Calculated properties

Formula & Symmetry & Method & Remark & Average lattice thermal conductivity κ$_{L}$ at 300 K without isotope scattering (Boltzmann transport equation, r2SCAN) [W/(m·K)] & Largest principal value of the lattice thermal conductivity tensor at 300 K from r²SCAN with van der Waals interactions [W/(m·K)] \\
\hline
rhombohedral Sb$_{8}$Te$_{9}$ & R$\bar{3}$m, rhombohedral & r2SCAN+D4 & without scattering by electrons & 1.37 & 1.8 \\